We ran PBE0-D3(BJ) on gaseous NbI3 and found that its distance from the Nb centre to the nearest I ligand atom is 2.614 Å, its longest Nb–I coordination bond length at the Nb centre is 2.631 Å, its intrinsic atomic orbital charge of the central Nb atom is 0.75 e and its Bader charge of the central Nb atom is 1.39 e.